## tetragonal BeMn3Te4 (P-4m2)
r²SCAN results
harmonic mean of the directional hole effective masses: 0.766 mₑ
largest atomic spin magnetic moment: 4.362 μ_B